formula	symmetry	case	functional	remark	result	measured
SrMgAlSn2 intermetallic	I-4m2, #119	bismuth substituting for tin (Bi_Sn), 1 out of 10	DFT-HSE06	-	substitution energy -0.16 eV	-
MnAl6 intermetallic	Cmcm, #63	germanium substituting for manganese (Ge_Mn), 1 out of 6	DFT-PBEsol	-	density of states within about 0.4 eV of the Fermi level 0.385 states/eV per atom	-
RuCu5	C2/m	(100) surface, 15.4 Å film	DFT-r2SCAN	-	calculated band gap 0.00 eV	-
MgInAl	P4/nmm	(100) surface, 6.2 Å film	DFT-HSE06	doubtful	density of states within about 0.2 eV of the Fermi level 0.328 states/eV per atom	-
InSbTe3	Pnma, #62	freestanding sheet, 3-layer stack	DFT (LDA)	-	ionization energy 5.13 eV	-
FeTeO3F	P2_1/c, #14	(0 0 1) facet, 12.3 Å thick film	HSE12s	not the ground state	electron affinity 3.80 eV	-
magnesium cadmium selenide MgCd2Se3	Imm2, #44	(0 1 0) facet, 12.8 Å thick film	DFT-HSE06	-	calculated band gap 2.52 eV	-
Au3Sb2	P21/c	neutral Sb interstitial, 30-atom cell, Sb-rich	DFT-HSE06	doubtful: it includes the strain energy of another functional's geometry	formation energy 1.38 eV	-
barium gallium oxide BaGa4O7	Pmn2_1, #31	lead substituting for gallium (Pb_Ga) (site 2 of 2), 1 out of 16	DFT-r2SCAN	-	net spin moment of the cell 1 μB; largest spin moment on one atom 0.303 μB	-
GaIn4P4As	I-4m2, #119	-	DFT-PBEsol	without LO-TO splitting	highest zone-center phonon frequency 334 cm-1	-
indium aluminum arsenide InAl2As3	Cmc2_1, #36	neutral aluminum vacancy (V_Al), 36 atoms per supercell	DFT-r2SCAN	-	mean outward shift of the defect site's first shell of neighbours -0.097 Å; largest shift of a host atom 0.169 Å	-
BaGa5	P6/mmm	-	DFT-PBEsol	-	bulk modulus 47 GPa	-
lithium copper aluminum selenide LiCuAl2Se4	I-4, #82	neutral lithium vacancy (V_Li), 64 atoms per supercell	DD-RSH-CAM	doubtful	net spin moment of the cell 1 μB	-
Sc3Ir2Zn intermetallic	P4/mmm, #123	-	PET-OMAD-S (machine-learned potential)	-	lowest optical phonon at the zone centre (negative if imaginary) 83.75 cm⁻¹	-
KHI2	I4/mcm	-	DFT (LDA)	-	elastic constant C13 10.17 GPa; elastic constant C33 17.31 GPa; elastic constant C44 3.65 GPa; Poisson's ratio (Hill average) 0.319; longitudinal speed of sound in a polycrystal 2.522 km/s; transverse speed of sound in a polycrystal 1.300 km/s	-
Hf2WAl3 intermetallic	R-3m, #166	-	HISS	-	volume 17.4 Å³/atom	-
LaCu2Ga3 intermetallic	P6/mmm, #191	-	DFT-PBEsol	-	density of states within about 0.4 eV of the Fermi level 0.329 states/eV per atom	-
FeCuPt3Pd4 intermetallic	Fmm2, #42	-	DFT-r2SCAN	-	volume 14.5 Å³/atom	-
AuAg intermetallic	Imma, #74	-	MACE-MPA-0 (machine-learned potential)	-	formation energy -0.06 eV/atom	Ag0.5Au0.5 (alloy, Fm-3m): formation enthalpy = -0.95 kcal/mol (solid solution)
Sn2Ge3Te5	Cm	(010) surface, 4.3 Å film	HISS	-	electron affinity 3.81 eV	-
MgYAg6 intermetallic	C2/m, #12	tantalum substituting for yttrium (Ta_Y), 1 out of 4	DFT-PBEsol	-	density of states within about 0.4 eV of the Fermi level 0.361 states/eV per atom	-
lanthanum platinum boride LaPt3B	P4mm, #99	-	DFT-HSE06	-	density of states within about 0.4 eV of the Fermi level 0.120 states/eV per atom; shear modulus (Hill average) 65.47 GPa; Young's modulus (Hill average) 174.9 GPa; elastic constant C11 253.0 GPa; elastic constant C12 151.3 GPa; elastic constant C13 131.5 GPa	-
Mo2Nb2CN3	P2/m, #10	(1 1 0) facet, 7.6 Å thick film	DFT-PBEsol	-	density of states within about 0.2 eV of the Fermi level 0.587 states/eV per atom	-
calcium vanadium oxide CaV2O5	P2_1/m, #11	cobalt substituting for calcium (Co_Ca), 1 out of 4	DFT-HSE06	-	lattice constant a 4.975 Å; lattice constant b 3.548 Å; lattice constant c 11.33 Å; change in volume per atom -0.948 %	-
MgZrPdAg intermetallic	F-43m, #216	neutral magnesium on the zirconium site (Mg_Zr), 32 atoms per supercell	rev-vdW-DF2	-	density of states within about 0.4 eV of the Fermi level 0.645 states/eV per atom	-
MgNiSn2 intermetallic	Cmmm, #65	(1 0 0) facet, 4.6 Å thick film	DFT-PBEsol	-	surface energy 0.88 J/m2	-
calcium silver bismuth antimonide Ca4Ag16Bi3Sb	P-43m, #215	-	DFT-HSE06	-	volume 21.8 Å³/atom	-
PbSnGe4Si10	Amm2, #38	-	DFT-HSE06	-	formation energy 0.11 eV/atom	-
scandium bismuth sulfide ScBiS2	P1, #1	neutral sulfur vacancy (V_S) (site 2 of 4), 32-atom host supercell, chemical potentials taken from the elemental phases	DFT-HSE06	doubtful: a reported test of magnetic order or of stability may not show what is said of it	formation energy 2.22 eV	-
Cs2LuAgF6	Fm-3m	(110) surface, 6.4 Å film	N12-SX	-	calculated smallest direct gap 4.134 eV	-
Mg5LaAg4 intermetallic	P4/mmm, #123	(1 1 0) facet, 9.3 Å thick film	DFT (LDA)	-	density of states within about 0.2 eV of the Fermi level 0.532 states/eV per atom	-
Ge3SnSiC3	Cm	-	PBEsol+D3(BJ)	doubtful: it includes the strain energy of another functional's geometry	energy of mixing from Ge3Si2C3 and Ge3Sn2C3 in the Fmm2 structure -12.22 meV/atom	-